Simulation summary

## C_i at the asymmetric Σ17 61.9° (1 -5 5)/(-7 -1 1) GB in fluorite CoSi2, 107 sites prescreened with a machine-learned potential, this one at rank 76 from the most stable, 0.99 solute atoms per square nanometre
DFT (PBEsol) results
remark: not checked against measurements; may depend on the cell's size
impurity segregation energy measured from its most stable position in bulk CoSi2 (negative if trapped): 0.79 eV